DFT results

With r²SCAN, we obtain for an O atom (bonded to 2 In and 1 Ga; 2.77 Å from the defect) at an O vacancy holding one H (charge +1; as H on metal; the missing O was bonded to 3 In; nearest metals In at 2.0 Å, In at 2.1 Å, In at 2.3 Å, Zn at 3.1 Å and In at 3.1 Å) in a-InGaZnO4 (remark: such values missed their lab check; a learned potential made the glass) a ¹⁷O quadrupole coupling constant (C_Q) of 4.95 MHz and a quadrupolar asymmetry parameter η_Q of 0.12.